Simulation summary

Within r²SCAN, the (11-1) face of Fe2Co2Al7 (C2/m) is found to have an energy of chlorine adsorption with the regularized-restored SCAN (r²SCAN) functional of -1.444 eV.
Substitutional phosphorus on the sulfur site (P_S) in ordered AgAlSe1.5S0.5 (C2) was studied in r2SCAN, against HSE06's band edges, where its acceptor level above the VBM equals 1.22 eV and its depth of the deepest CTL from the closest band edge equals 1.22 eV.
CsAlSe2 (C2/c) was studied in the study of doping limits (r2SCAN+rVV10, against HSE06's band edges), where its CBM energy minus n-type Fermi-level pinning energy equals 0.33 eV and its p-type Fermi level limit above E_v equals -0.53 eV.
WNi8 (I4/mmm) was studied in r²SCAN, where its magnetic moment per atom equals 0.18 μB per atom.
Within the study of a defect (r2SCAN, against HSE06's band edges), substitutional nickel on the indium site (Ni_In) in WZ InP is found to have a formation energy of the defect with the Fermi level at mid-gap, under growth conditions that favour it of 1.89 eV.
Lu8Bi7TeO32 (C2) was studied in r2SCANh, where its magnetic moment per atom equals 0.00 μB per atom.
TiSn7O16 (Immm) (NSP calculation) was studied in r2SCANh, where its theoretical band gap equals 3.34 eV.
Within r2SCAN, against HSE06's band edges, substitutional aluminum on the titanium site (Al_Ti) in ZnTiN2 (Pna21) is found to have a donor ionisation energy (E_C − E_D) of 3.16 eV, a depth of the deepest CTL from the closest band edge of 0.38 eV and an Al acceptor binding energy measured from the VBM of 0.38 eV.
Ag2HgSiSeS3 (Pmn21) was studied in r2SCAN+rVV10, where its theoretical band gap equals 0.71 eV.
Li24CrNb7O32 (Cm) was studied in r²SCAN, where its crystal density equals 3.92 g/cm^3, its ΔE vs. competing phases equals 12 meV/atom and its energy of cohesion equals 5.33 eV per atom.
Within r²SCAN, ZnCo3Fe8O16 (P1) is found to have a heat of formation of -1.58 eV per atom.
Within r²SCAN, Ba2Si (Pnma) is found to have a mean atomic volume of 38.6 Å³/atom.
The (10-10) face of Ti2SiC MAX phase was studied in r²SCAN, where its r²SCAN adsorption energy E_ads of molecularly adsorbed H2O equals -0.96 eV.
A neutral vacant sulfur site (Va_S) in Tl2CuNbS4 (C2/c) (under sulfur-rich conditions) was studied in r²SCAN, where its formation enthalpy equals 3.36 eV.
Within r²SCAN, the (331) face of CeB12 (Fm-3m) is found to have a specific surface energy of 2.88 J/m².
Within r2SCAN+rVV10, the (110) face of Sr2Sb2O7 weberite (remark: may be polar) is found to have a specific surface energy of 1.62 J/m².
Within r²SCAN, the (111) surface of LuMg4Al3Cr4S16 (P2/m) (remark: may be polar) is found to have a specific surface energy of 0.81 J/m².
Within r2SCAN+rVV10, the (110) face of PbSn4Te5 (I4/mmm) is found to have a specific surface energy of 0.30 J/m².
Sr2Rh3Zn (R-3m) was studied in r2SCAN+rVV10, where its crystal density equals 8.09 g/cm^3, its ΔE vs. competing phases equals -12 meV/atom, its energy of cohesion equals 4.19 eV per atom and its DOS(E_F) equals 0.53 per eV per atom.
CdIn2SiN4 (I-42m) was studied in r²SCAN, where its crystal density equals 6.51 g/cm^3, its ΔE vs. competing phases equals 34 meV/atom and its energy of cohesion equals 4.10 eV per atom.
The (010) face of NaTlBi4 (Cmcm) was studied in r²SCAN, where its energy of hydrogen adsorption with the regularized-restored SCAN (r²SCAN) functional equals 0.56 eV.
Within r²SCAN, ScZr4N (C2/c) is found to have a magnetic moment per atom of 0.00 μB per atom.
Within r²SCAN, a neutral vacant hafnium site (Va_Hf) in SrHfO3 (Pnma) is found to have a change in total supercell magnetisation on introducing a vacancy of 0.00 μ_B.
L12 TaIr3 was studied in r²SCAN, where its crystal density equals 21.26 g/cm^3, its ΔE vs. competing phases equals -160 meV/atom, its energy of cohesion equals 8.05 eV per atom and its DOS(E_F) equals 0.28 per eV per atom. Measurements on it find a density of 20.6 g/cm³ (approximate).